Computed values

| crystal | system | functional | remark | activation barrier for moving 10 Å from the ground-state site [eV] |
|---|---|---|---|---|
| extra Ni atom in borophosphosilicate glass at a 3:2:14 ratio of B to P to Si | q = 0, cell-to-cell mean | r2SCAN+rVV10 on r2SCAN geometries | not checked against measurements; the glass is a bond-switching model; an electronic state is unsure | 1.78 |
| Ag_i in amorphous La2Si2O7 | q = 0, cell-to-cell mean | HSE06 on r2SCAN geometries | not checked against measurements; a learned potential made the glass | 1.89 |
| Ir_i in amorphous Nb2O5 | q = +3, cell-to-cell mean | HSE06 on r2SCAN geometries | not checked against measurements; a learned potential made the glass; a lower path may be missing; a saddle is unconfirmed; the glass settles at the lowest site, which raises the barrier | 3.17 |
| Ni_i in amorphous TiO2 | q = +2, cell-to-cell mean | HSE06 on r2SCAN geometries | not checked against measurements; a learned potential made the glass; a lower path may be missing | 2.23 |
| Ta_i in amorphous In2O3 | q = +5, cell-to-cell mean | r2SCAN+rVV10 on r2SCAN geometries | not checked against measurements; a learned potential made the glass; a saddle is unconfirmed; a lower path may be missing | 7.59 |
| an extra Ni atom in phosphosilicate glass with one P to eight Si | charge 0, mean over cells | r²SCAN | not checked against measurements; the glass is a bond-switching model; an electronic state is unsure | 2.06 |
| Nb_i in amorphous InGaZnO4 | q = +5, cell-to-cell mean | r²SCAN | not checked against measurements; a learned potential made the glass; a saddle is unconfirmed; a lower path may be missing | 5.04 |
| interstitial Be in p-OSG (SiCOH), CH3/Si = 2/3 | q = 0, cell-to-cell mean | r2SCAN+rVV10 on r2SCAN geometries | not checked against measurements; the glass is a bond-switching model; a saddle is unconfirmed; a lower path may be missing | 2.85 |